formula; case; theory; remark; harmonic wavenumber [cm-1]
α-cristobalite SiO2(101) with 4.9 single silanols per nm²; loss peak (mostly the umbrella of CH3 bonded to Si) in the infrared difference spectrum (after less before, reacting groups only, field normal to the surface, 20 cm-1 line width) of the step O-SiMe3* + GaMe3 → O-GaMe2* + SiMe4 (earlier: SiMe3(NMe2) binds at O-H and loses NMe2 as HNMe2), 1.6 nm² cell; r2SCAN+rVV10; "such values missed their lab check in r2SCAN+rVV10; the product may have lower forms"; 1274